Computed values

Within rSCAN, ordered Ga0.5Al0.5P0.5Sb0.5 [R3m] (biaxially strained by -0.75% in the (0001) plane) (remark: doubtful) is found to have a density of states within about 0.2 eV of the Fermi level of 0.015 states/eV per atom.